With MS1, we obtain for a two-dimensional structure of diarsenic triselenide in P-3m1, #164 (3 layers) (remark: doubtful: the k-points may have missed a band edge, or a crossing of bands) an ionization potential of 5.3 eV. Calculations on the (010) surface of PbSnSSe in Cm (8.5 Å film) with DFT-HSE06 yield a computed band gap of 1.6 eV. With DFT-r2SCAN, we obtain for Al replacing Ag (Al_Ag) in φ-AgIn2 in I4/mcm, #140 (1 in 8) a density of states within about 0.4 eV of the Fermi level of 0.351 states/eV per atom. With DFT (LDA), we obtain for the (0001) surface of Co4Cu in R-3m (10.1 Å film) a computed band gap of 0.0 eV.